Ge3P4 in P31c by N12 => heat of formation 0.14 eV atom⁻¹
WRu in Pm-3m, in the unit cell of TiRu by PBEsol+DMFT => theoretical band gap 0.00 eV [measured: unstrained WRu (phase not stated): band gap = 0 eV (a metal, no gap)]
PtNi2Si4 in R-3m, under 6 GPa pressure by DFT (PBEsol) => lowest optical phonon frequency at Γ (imaginary shown as negative) 79.96 cm-1
ScPdNi4 in F-43m, uniaxially strained by +3% along [110], zero transverse strain by DFT-LDA => density of states N(E) averaged over approximately EF ± 0.2 eV 1.222 states/eV per atom, energy relative to the unstrained structure 11.03 meV atom⁻¹, uniaxial normal stress (compression negative) 9.345 GPa